Computed values

HSE06 run on CaCoPoO5 (space group C2/c) finished: calculated band gap = 0.87 eV
r2SCAN run on Fe13Ir3 (space group P4/mmm) finished: volume = 12.5 Å³/atom
r2SCAN shifted to the HSE06 gap run on CaGd2O4 (space group Cmcm) finished: refractive index at 589 nm (along a) = 2.04, refractive index at 589 nm (along b) = 2.02, refractive index at 589 nm (along c) = 1.96
r2SCAN run on NbIrPd (space group Cmcm) finished: plasma frequency = 4.42 eV, rms Fermi velocity = 5.63 ×10⁵ m/s, resistivity times mean free path = 14.9 ×10⁻¹⁶ Ω m², lowest plasma frequency = 2.73 eV, highest plasma frequency = 5.60 eV, resistivity times mean free path along best axis = 9.19 ×10⁻¹⁶ Ω m²